Simulation summary

Within transition-state theory on rev-vdW-DF2//r²SCAN+rVV10, the reaction C4H10O3P* → C4H9* + HO3P* at a full inhibitor layer of butylphosphonic acid (bound by BuPO3H2 → PC4H10O3* + ½ H2; 5.9 per nm²) on bare Mo(110) (1.54 nm² cell) (remark: r2SCAN+rVV10 missed its lab check on layers' densities and losses; a lower path may exist; a structure isn't fully relaxed; faster ways of decomposing weren't searched; other bonds change too; the product can fall back, so it assumes a further step that takes 1 s; the products may lie far above their lowest places; with estimated vibrations) is found to have a log10 of the net rate per site in s⁻¹ at 150 °C, ignoring competing reactions of -59.2, a log10 of the net rate per site in s⁻¹ at 250 °C, ignoring competing reactions of -47.9, a log10 of the net rate per site in s⁻¹ at 350 °C, ignoring competing reactions of -40.2 and a log10 of the net rate per site in s⁻¹ at 450 °C, ignoring competing reactions of -34.7.
A substitutional Er impurity at the W site in 2H-WS2 (P63/mmc) (optimal growth conditions for doping, Er at -5.88 eV and W at -2.68 eV on a chemical-potential scale where the pure elements are 0) was studied in r²SCAN+rVV10 with HSE06 band edges (remark: the guest's 4f shell is frozen; not checked against measurements), where its defect formation energy of the 0 charge state for E_F at the valence band edge equals 3.71 eV, its defect formation energy of the -1 charge state for E_F at the valence band edge equals 3.84 eV, its defect formation energy of the -2 charge state for E_F at the valence band edge equals 4.82 eV and its ΔH_f (E_F = E_VBM + E_g/2) equals 3.05 eV.
A substitutional C impurity at the Si site in β-Si3N4 (most stable geometry for each charge state) was studied in r2SCAN (remark: not checked against measurements), where its relaxation volume of the defect with charge +1, electron chemical potential at the VBM equals -4.8 Å³ and its relaxation volume (charge state +1, electron reservoir at the CBM) equals -2.5 Å³.
Si5H12 on the bare copper (111) surface (molecular adsorbate, areal density 1.14 nm⁻²) was studied in rev-vdW-DF2 (remark: the same calculation in r2SCAN+rVV10 missed its lab check; partly dissociated, with a bond stretched by over 18%; at best metastable, as a reacted form is lower in r2SCAN+rVV10), where its adsorbate binding energy E_b (more negative = stronger binding) equals -1.97 eV.
The ligand transfer F* + CCl4 → Cl* + CFCl3, which hands Cl to a top Al atom (originally bonded to 3 O and 3 F) on α-Al2O3(0001) slab with a fluorinated surface holding 15.3 F per nm² (surface area of 1.37 nm² per cell) was studied in ωB97M-V//r²SCAN+rVV10 (remark: not checked against measurements), where its reaction energy from the separated reactants to the separated products, in the surface's lowest form found equals 0.85 eV.
Within HSE06, orthorhombic LuCd3 (Cmcm) (structure optimized with r2SCAN, axes chosen so that b > a > c) is found to have a ballistic-limit conductance per cross-sectional area, current crossing the (001) plane of 0.575 ×10¹⁵ S/m², a ballistic-limit conductance per cross-sectional area, current crossing the (100) plane of 0.388 ×10¹⁵ S/m², a ballistic-limit conductance per cross-sectional area, current crossing the (010) plane of 0.446 ×10¹⁵ S/m², a ballistic-limit conductance per cross-sectional area, current crossing the (110) plane of 0.396 ×10¹⁵ S/m², a ballistic-limit conductance per cross-sectional area, current crossing the (101) plane of 0.538 ×10¹⁵ S/m² and a ballistic-limit conductance per cross-sectional area, current crossing the (011) plane of 0.564 ×10¹⁵ S/m².
P42/nmc tetragonal ZrO2 containing 6.25% cerium on the metal sites (0% biaxial strain relative to the polar phase's (001) plane, lowest-energy orientation for this phase, one Zr30Ce2O64 SQS cell) was studied in r2SCAN (remark: not checked against measurements), where its computed E_gap (counting any defect levels) equals 2.68 eV.
Within PBEsol, wurtzite GaN doped with 41.7% Sc on the cation sites ((0001) layer biaxially strained by -1%, one Ga28Sc20N48 quasirandom cell, no configurational averaging) (remark: the same calculation in r2SCAN+rVV10 missed its lab check) is found to have an in-plane optical dielectric constant (perpendicular to c) of 6.28 and a high-frequency relative permittivity ε_∞ along c of 6.52.
Within LAK on r²SCAN geometries, a Zn atom (neighbours O at 1.88, 1.93 and 1.95 Å; H at 1.74 Å; nearest metal Zn at 2.92 Å; 1.74 Å from the defect) at interstitial H (charge 0; as H on metal; nearest metals Zn at 1.7 Å, Zn at 1.7 Å, Zn at 2.4 Å, Zn at 2.5 Å and Zn at 2.9 Å) in In-Zn-O in the amorphous phase (In:Zn at. ratio 1:5) (remark: a learned potential made the glass; the structure isn't a minimum in HSE06; this form is never the stable one in HSE06) is found to have an atomic s spin population ρ_s in the PAW sphere of -0.008 electrons, a p-projected spin density integrated over the atomic PAW sphere of 0.013 electrons and a net spin of d character in the atom's projector augmented-wave sphere of 0.048 electrons.
CH3I* dissociation to CH3* + I* at the (0001) surface of ruthenium was studied in r²SCAN+rVV10//rev-vdW-DF2 (remark: not checked against measurements), where its reaction energy for separately adsorbed reactants and products equals -2.18 eV.
Within PBEsol, Rh35Si65 (amorphous) (generated by melt quenching) (remark: a learned potential made the glass) is found to have a dens. of 6.10 g/cc.
A substitutional Br impurity at the O site in monoclinic HfO2 (P21/c) (most stable geometry for each charge state) was studied in r2SCAN (remark: not checked against measurements), where its relaxation volume of the defect with charge +1, electron chemical potential at the VBM equals 5.9 Å³, its relaxation volume (charge state +1, electron reservoir at the CBM) equals 6.8 Å³, its rate of change of the formation energy with equibiaxial tensile strain in (001), charge +1, Fermi level at the top of the valence band equals -297 meV/% and its strain derivative of the defect formation energy under uniaxial tension along [100], charge state +1, Fermi level at the VBM equals 4 meV/%.
Within r²SCAN+rVV10, OH-terminated a-InGaZnO4 (rearranged) after substitution of F for 5.2 OH per nm² (surface area of 1.16 nm² per cell) (remark: one patch of a glass that a learned potential made) is found to have a ⟨q_Bader⟩ before modification, surface In sites taking up 3 added F of 1.98 e, a mean Bader charge of surface In bonded to 3 added F, after modification of 2.07 e, an average initial length of the In–O back bonds left unbroken by the modification, for surface In atoms that bond to 3 added F of 2.211 Å and an average backbond length to O after the modification for surface In bound to 3 of the added F (intact backbonds only) of 2.191 Å.
Substitutional Mo in Si-I (defect conc. 1E20/cm³, zero charge, 2 unpaired e⁻) was studied in r²SCAN + T-matrix and Boltzmann transport (remark: this method missed its lab check; leaves out scattering by the defect's spin or reorientation), where its mean phonon-defect scattering rate τ⁻¹ at a frequency of 1 THz equals 0.32 ns⁻¹, its mean phonon-defect scattering rate τ⁻¹ at a frequency of 1.5 THz equals 2.4 ns⁻¹, its mean phonon-defect scattering rate τ⁻¹ at a frequency of 2 THz equals 19 ns⁻¹, its mean phonon-defect scattering rate τ⁻¹ at a frequency of 3 THz equals 130 ns⁻¹, its mean phonon-defect scattering rate τ⁻¹ at a frequency of 4 THz equals 150 ns⁻¹ and its mean phonon-defect scattering rate τ⁻¹ at a frequency of 6 THz equals 110 ns⁻¹.
CH3CH2C(C)(O)CHCHC adsorbed on the Rh (211) facet was studied in rev-vdW-DF2, where its minimum adsorbate–surface C–Rh distance equals 1.94 Å, its minimum adsorbate–surface O–Rh distance equals 2.08 Å, its largest C-C bond length inside the adsorbate equals 1.54 Å and its C-O bond length of the adsorbed species equals 1.48 Å.
A surface Ni atom (bonded to 4 Si, and to C of the adsorbate; level with the adsorbate-free surface's top heavy atom) beside reacted EtCOOH (split into C3H5O (on Ni and Si) and OH (on Si)) on bare NiSi(010), in the setting Pnma, whose b is the shortest axis (coverage 0.89 per nm²) was studied in RPBE ΔSCF on r²SCAN+rVV10 geometries (remark: its lab check passed, but had no case like this; the thin slab distorts; the surface is metastable, as it has a lower form; its calibration, in a metal, may not carry over; other products may be lower), where its E_B(Ni 2p3/2) (E_F = 0, calibrated to one experimental line) equals 852.95 eV.